DFT results

formula & symmetry & method & result & measured \\
\hline
TaVO5 & Pm & DFT (PBE) & mass density 5.728 g/cc; average nearest-neighbour interatomic distance 1.830 Å; a 3.839 Å; unit-cell parameter b 3.679 Å; c-axis lattice parameter 6.519 Å; conventional unit-cell parameter β 100.9 degrees & - \\
B2 AlNi & Pm-3m & DFT (PBEsol) & mass density 6.067 g/cc; average nearest-neighbour interatomic distance 2.479 Å; a 2.862 Å; mean bond length between the Al site and its 8 nearest neighbours 2.479 Å & density = 5.9 g/cm³ (298 K), a = 2.88 Å (CsCl type, 298 K) \\